Calculated properties

1. WZnSrBaO6 (space group F-43m, cubic): SevenNet-0 (machine-learned potential) (remark: without LO-TO splitting) highest optical phonon frequency at Γ 793 1/cm
2. Ag2Ba2S2Se (space group C2/m, monoclinic), -1.5% isotropic strain within the (001) plane: N12 atomic volume 27.4 Å³ per atom
3. Hg4Mg2S3Se3 (space group P2/m, monoclinic): PBEsol lowest optical-branch frequency at the BZ center (negative for an imaginary mode) -96.74 1/cm
4. InGaN2 (space group R-3m): PBEsol (remark: doubtful) mean high-frequency relative permittivity 9.541, orientationally averaged refractive index in the long-wavelength limit 3.089
5. Ru3Zr2GeSi3 (space group Amm2, orthorhombic): HSE06 (remark: doubtful: it includes the strain energy of another functional's geometry) enthalpy of formation -0.68 eV per atom
6. SnMg6S8 (space group Fm-3m, cubic): HSE06 calculated Eg 2.41 eV
7. Ir3Rb2CsTe6 (space group Cm, monoclinic): r2SCAN (remark: doubtful) harmonic mean of the directional hole effective masses 1.185 m0
8. V3ZrC2N2 (space group Pmmm, orthorhombic): PBEsol (remark: without LO-TO splitting) highest optical phonon frequency at Γ 740 1/cm